First-principles data

According to r2SCAN+rVV10, Cs₂C₁₄As₃ (space group P-1) has an E_f of -0.1 eV atom⁻¹.